cubic tungsten (Im-3m, #229), randomly distributed substitutional Ru on W sites, N_defects/N_sites = 12.0/100 | PBEsol | typical distance from Ru to the nearest Ru 2.87 Å | typical distance from Ru to the nearest W 2.65 Å | typical distance from W to the nearest W 2.68 Å